DFT results

1. rhombohedral Al₂GaScSe₆ (No. 146): r²SCAN lattice constant a 6.535 Å, lattice constant c 17.64 Å
2. copper, (111)-oriented slab, about 10 Å thick: PBE lattice constant a 2.559 Å, mean distance to the nearest neighbour 2.559 Å, height between the outermost atoms 8.390 Å
3. trigonal GeSiCSn (No. 156): PBE lattice constant a 3.750 Å, lattice constant c 6.243 Å
4. Heusler SnFe₂Ti, Al_Sn, 25% Al: PBEsol lattice constant a 5.920 Å, mean distance from the doped site to its 8 nearest neighbours 2.515 Å, change in volume per atom -2.381 %